Calculated properties

Calculations on La$_2$Co$_4$B$_2$SiGe (Amm2, #38) with hybrid DFT (HSE06) yield a calculated band gap of 0.00 eV.